DFT results

HSE06 hybrid DFT predicts that CaAlO(BO3) (space group Ccc2) has a lattice thermal conductivity along the a axis at 300 K from the Boltzmann transport equation with HSE06 of 3.71 W m⁻¹ K⁻¹, a BTE-calculated LTC along the b axis at 300 K using HSE06 of 2.97 W m⁻¹ K⁻¹, a lattice thermal conductivity along the c axis at 300 K (BTE, HSE06) of 4.56 W m⁻¹ K⁻¹, a Λ_50 at 300 K (phonon BTE, HSE06) of 26.8 nm, a mean lattice contribution to the thermal conductivity at 300 K with all elements monoisotopic (Boltzmann equation, HSE06) of 3.80 W m⁻¹ K⁻¹ and a fractional four-phonon scattering rate Γ_4/Γ_tot of heat-carrying phonons at 300 K from the HSE06 Boltzmann transport equation (BTE) of 14.4 %.